Computed values

With r2SCAN, we obtain for one excess Sn atom in tantalum nitride Ta5N6 (space group P6_3/mcm) (kick-out configuration on an Ta site) a Sn Bader charge of 2.23 e, a local magnetic moment on Sn of 0 Bohr magnetons, a V_rel of 13.0 Å^3 and a nearest Sn–N separation of 2.09 Å.

With r²SCAN on r²SCAN+rVV10 geometries, we obtain for a Sn atom (in C4H13N2OSn; bonded to O and 2 N, and to 3 O of the surface) of the adsorbed product of the step O-Sn(NMe2)3* + H2O → O-Sn(NMe2)2(OH)* + HNMe2 (earlier: Sn(NMe2)4 binds at O-H and loses NMe2 as HNMe2) on amorphous InGaZnO4 bearing 6.9 OH groups per square nanometer (adsorption density 0.86 nm⁻²) (remark: one small patch, and a learned potential made the glass; the surface is metastable, as it has a lower form; the product may have lower forms) a Bader effective charge of tin in the ground state of 2.37 e, a net Bader charge of the core-ionized tin atom, core-hole charge included of 2.61 e and a Bader electrons gained by the adsorbate upon core-hole creation (overestimates the charge transfer) of 0.33.

Calculations on a single Sn impurity in porous organosilicate glass (SiCOH) with methyl groups numbering two-thirds of the Si atoms (q = +2, average of the lowest-energy sites of the cells) with r2SCAN (remark: the glass is a bond-switching model) yield a q_Bader(Sn) of 1.53 e and a N↑ − N↓ of 0.0 Bohr magnetons.

Calculations on a pair made of a Sn substitutional on In and the In vacancy in zinc-blende indium phosphide (space group F-43m) (charge -2, atom: Sn with 4 P at 2.49 to 2.55 Å, part of the defect) with r2SCAN yield a ground-state partial charge on tin from Bader analysis of 0.97 e.